Computed values

tin selenide (Sn<sub>5</sub>Se<sub>7</sub>) (space group C2/m) by Boltzmann equation in the hybrid HSE06+D3 (remark: without scattering by electrons) -> ratio of the best direction's lattice thermal conductivity to the worst's at 300 K by the Boltzmann equation in HSE06 2.83, lattice thermal conductivity in its worst direction at 300 K by the Boltzmann equation in HSE06 0.62 W/(m K), mean lattice thermal conductivity in HSE06 at 300 K 1 W/(m K)
gadolinium yttrium oxide (Gd<sub>5</sub>Y<sub>3</sub>O<sub>12</sub>) (space group I2<sub>1</sub>2<sub>1</sub>2<sub>1</sub>) by Boltzmann equation in the hybrid HSE06 (remark: without scattering by spins) -> ratio of the best direction's lattice thermal conductivity to the worst's at 300 K by the Boltzmann equation in HSE06 1.04, lattice thermal conductivity in HSE06 at 300 K in the worst direction 9.02 W/(m K), mean lattice thermal conductivity at 300 K by the Boltzmann equation in HSE06 9.27 W/(m K)
Tm2PtN2 (space group I4/mmm) by Boltzmann equation in the hybrid HSE06 (remark: without scattering by electrons; metallic, and in good metals electrons carry most of the heat; the lattice part leaves out scattering by electrons, so may be too high) -> ratio of the best direction's lattice thermal conductivity to the worst's at 300 K by the Boltzmann equation in HSE06 1.13, lattice thermal conductivity in its worst direction at 300 K by the Boltzmann equation in HSE06 12.69 W/(m K), mean lattice thermal conductivity in HSE06 at 300 K 13.8 W/(m K)
ScMo2O6 (space group P21) by Boltzmann equation in the hybrid HSE06 (remark: without scattering by spins) -> ratio of the best direction's lattice thermal conductivity to the worst's at 300 K by the Boltzmann equation in HSE06 1.23, lattice thermal conductivity in its worst direction at 300 K by the Boltzmann equation in HSE06 8.69 W/(m K), mean lattice thermal conductivity at 300 K by the Boltzmann equation in HSE06 9.61 W/(m K)